Calculated properties

SbNbC$_{2}$, free-standing 2D crystal, uniaxially strained in-plane by -1.2%, normal to a shortest lattice vector
functional: DFT (PBEsol)
mean nearest-neighbour (NN) spacing: 2.081 Å
vertical height h between the lowest and highest atoms: 3.666 Å
shortest Nb nearest-neighbour distance: 2.009 Å
d$_{max}$ from Nb to its first coordination shell: 2.103 Å
resulting in-plane strain in the transverse direction: 0.499 %

Co2Ni3Si10 in I4/mmm
functional: SevenNet-0 (machine-learned potential)
cell volume per atom: 13.2 A^3/atom

Al$_{2}$Ag$_{3}$Ni$_{3}$ in Pmm2, (001) plane strained biaxially by +1%
functional: DFT (PBEsol)
DOS within ~0.2 eV of E$_{F}$: 0.580 states/eV per atom

germanium carbide (GeC) in R$\bar{3}$m, in the unit cell of SiC
functional: DFT-LDA
calculated energy gap: 0.00 eV

SnSi3 in P3m1, on the lattice of GeSi3
functional: DFT (PBE)
DOS within ~0.2 eV of E$_{F}$: 0.103 states/eV per atom

GaAu$_{2}$ in P6$_{3}$/mmc
functional: DFT (PBEsol)
DOS within ~0.2 eV of E$_{F}$: 0.305 states/eV per atom

ordered InTe$_{0.25}$Se$_{0.5}$S$_{0.25}$ in P3m1
functional: PBE+D3(BJ)
bulk modulus B: 26 GPa

WNbGe$_{2}$ in Pmmm, under 3 GPa pressure
functional: SCAN
calculated energy gap: 0.00 eV

ordered Si$_{0.5}$Ge$_{0.5}$ in Pmma, (100) plane strained biaxially by -1%
functional: DFT (PBE)
strain energy per atom: 2.465 meV/atom
direction-averaged in-plane stress σ$_{ip}$ (positive for tension): -1.786 GPa

ordered GeS$_{0.25}$Se$_{0.5}$Te$_{0.25}$ in Pm, biaxially strained by +2.25% in the (001) plane, cell otherwise fixed
functional: rVV10
mean nearest-neighbour (NN) spacing: 2.591 Å
shortest Te nearest-neighbour distance: 2.799 Å
d$_{max}$ from Te to its first coordination shell: 2.842 Å

B1 strontium selenide
functional: DFT-LDA
electron effective mass m*: 0.36 m₀

AgNaCl$_{2}$ in P3m1
functional: r2SCAN meta-GGA
cell volume per atom: 21.6 A^3/atom